Compound & Space group & Case & Functional & Result \\
\hline
BaSr$_{4}$Zn & P4/mmm & - & HISS & theoretical band gap 0.00 eV \\
Sn3PtS7Te & R3m & - & r²SCAN & lattice constant a 7.583 Å; lattice constant c 17.67 Å \\
TaRh & P4/nmm & (001) face, 17.9 Å slab & PBEsol & density of states within about 0.2 eV of the Fermi level 1.014 states/eV per atom \\
Mg$_{2}$V$_{2}$O$_{7}$ & C2/c & neutral Vac$_{\mathrm{O}}$ defect (site 1 of 4), 44-atom simulation cell, with respect to the elemental phases & r²SCAN & formation energy 5.22 eV \\